DFT results

r2SCAN predicts that a Sc$_3$Ge$_7$(1 1 0) slab [#65] (outermost layer Ge, subsurface Sc, Ge and Ge) has a work function of 4.31 eV.
r2SCAN gives a CrTiC(10$\bar{1}$0) slab [#189] (outermost layer Ti, subsurface C) a work function of 3.21 eV.